Simulation summary

Within DFT (r2SCAN), half-Heusler BiLuPd is found to have an E_f of -1.0 eV per atom.